First-principles data

When diffusion of aluminum along the Σ3 (112)[1-10] symmetrical tilt grain boundary in face-centered cubic copper is calculated with PBEsol (remark: the same calculation in r2SCAN missed its lab check), the migration barrier of the Al_Cu–V_Cu complex in the [1-10] direction is 0.49 eV, the migration barrier of the Al_Cu–V_Cu complex in the [11-1] direction is 0.77 eV, the activation energy for migration of the Al interstitial or interstitialcy along [1-10] is 0.61 eV and the activation energy for migration of the Al interstitial or interstitialcy along [11-1] is 0.63 eV.